According to r²SCAN+U, Al2GeO5 in Pnnm has a formation energy from the elements of -2.76 eV per atom.
At the DFT (r2SCAN) level, Nb4Si3 in I4/mcm shows a formation energy from the elements of -0.38 eV per atom.
According to DFT (r2SCAN), YSi5 in P1 has a formation energy from the elements of -0.27 eV per atom.
At the r²SCAN+U level, Mg2Rh2O5 in P1 (no spin) shows a formation energy from the elements of -1.86 eV per atom.
At the DFT (r2SCAN) level, LiRuO3 in R3c shows a formation energy from the elements of -1.47 eV per atom.
At the r²SCAN+rVV10 level, In2AsN in P4_12_12 shows a formation energy from the elements of -0.10 eV per atom.
According to r²SCAN+rVV10, Na2BaIn4Bi2Sb2 in R-3m has a formation energy from the elements of -0.43 eV per atom.
At the r²SCAN+rVV10 level, GaSn3As5 in R3m shows a formation energy from the elements of -0.12 eV per atom.
According to r²SCAN+U+rVV10, Sn3VO5 in P21/c has a formation energy from the elements of -1.81 eV per atom.
According to r²SCAN+rVV10, ScMn3P3 in Cm has a formation energy from the elements of -0.82 eV per atom.
According to r²SCAN+U, CoGaNbO6 in P2/c has a formation energy from the elements of -2.05 eV per atom.
According to DFT (r2SCAN), Y2CrO6 in Pc has a formation energy from the elements of -3.02 eV per atom.
According to r²SCAN+rVV10, MgZr2SnO6 in Pc has a formation energy from the elements of -3.11 eV per atom.
According to DFT (r2SCAN), half-Heusler FeTiTe has a formation energy from the elements of -0.41 eV per atom.
According to DFT (r2SCAN), Mg2Ti3 in P-3m1 has a formation energy from the elements of 0.04 eV per atom.
According to r²SCAN+rVV10, Pr2Cd3Sb4 in Pc has a formation energy from the elements of -0.67 eV per atom.
According to r²SCAN+rVV10, Cu4AuPO4 in P-1 has a formation energy from the elements of -1.02 eV per atom.
At the r²SCAN+rVV10 level, Al2SnAs2 in Amm2 shows a formation energy from the elements of -0.44 eV per atom.
According to r²SCAN+rVV10, LaBiRuO5 in P4/nmm has a formation energy from the elements of -1.83 eV per atom.
At the DFT (r2SCAN) level, Sr3ScInSb4 in Cm shows a formation energy from the elements of -1.04 eV per atom.
At the r²SCAN+U+rVV10 level, FeSbO3 in R3m shows a formation energy from the elements of -1.52 eV per atom.
According to r²SCAN+U+rVV10, Fe8O9(OH)6 in Pm has a formation energy from the elements of -1.50 eV per atom.
At the DFT (r2SCAN) level, ZnHf2O5 in Cmcm shows a formation energy from the elements of -3.18 eV per atom.
At the DFT (r2SCAN) level, MoCrP2 in P-6m2 (non-spin-polarized) shows a formation energy from the elements of -0.54 eV per atom.
At the r²SCAN+U level, Mg3Ni2Fe3GaO11 in R3m shows a formation energy from the elements of -1.99 eV per atom.
At the DFT (r2SCAN) level, V2GaSn in P-1 shows a formation energy from the elements of -0.19 eV per atom.
According to r²SCAN+rVV10, Mn2Sc2S5 in R3m has a formation energy from the elements of -1.72 eV per atom.
According to r²SCAN+rVV10, InSbO3 in Pnma has a formation energy from the elements of -1.65 eV per atom.
At the DFT (r2SCAN) level, TaWOs4Al2 in P4/mmm shows a formation energy from the elements of -0.42 eV per atom.
According to DFT (r2SCAN), RaCu2O2 in I4_1/amd has a formation energy from the elements of -1.42 eV per atom.
At the DFT (r2SCAN) level, BaAuGaSe3 in P4/n shows a formation energy from the elements of -1.15 eV per atom.
According to r²SCAN+rVV10, In4Bi3Sb in P-43m has a formation energy from the elements of -0.08 eV per atom.